Task: estimate the r²SCAN result for Cu5Au6Si (Immm, No. 71).
Answer: average interband ε₂ between 800 and 2500 nm 37

Task: estimate the r²SCAN result for CeYBiO2 (I4mm).
Answer: average interband ε₂ between 800 and 2500 nm 9.5